ZnSc2O4 (space group Fd-3m); HSE; mean atomic volume: 12 Å³ per atom
Ta4C2As (space group No. 194); GGA-PBEsol; mean atomic volume: 14 Å³ per atom
Lu15W8MoO48 (space group No. 1); HSEsol; mean atomic volume: 12 Å³ per atom
Rb2TiO3 (space group No. 15); r²SCAN; mean atomic volume: 21 Å³ per atom
Be8BPO6N4 (space group No. 4); r²SCAN+rVV10; mean atomic volume: 7 Å³ per atom
Y2WC2 (space group No. 15); r²SCAN; mean atomic volume: 17 Å³ per atom
Ra2ZnTeO6 (space group No. 225); HSE; mean atomic volume: 14 Å³ per atom
CdIn2GeP4 (space group No. 31); r²SCAN+rVV10; mean atomic volume: 24 Å³ per atom
Ba5VMo4O20 (space group No. 2); r²SCAN+U; mean atomic volume: 17 Å³ per atom
InSn2I5 (space group No. 63); r²SCAN; mean atomic volume: 47 Å³ per atom
Ni6Cd2TlSn2 (space group No. 164); r²SCAN; mean atomic volume: 16 Å³ per atom
Mg29Hf6BiN4 (space group No. 10); r²SCAN; mean atomic volume: 21 Å³ per atom
SrIrO3 (space group No. 65); r²SCAN; mean atomic volume: 12 Å³ per atom
Ra2As (space group No. 164); r²SCAN+rVV10; mean atomic volume: 57 Å³ per atom
TlSr16Hf7O32 (space group P2/m); r²SCAN; mean atomic volume: 15 Å³ per atom
LaWSbO6 (space group No. 29); r²SCAN; mean atomic volume: 15 Å³ per atom